DFT results

Crystal	Symmetry	Theory	Calculated electronic band gap [eV]
Ag2H2P2O7	Fddd	HSE06	4.02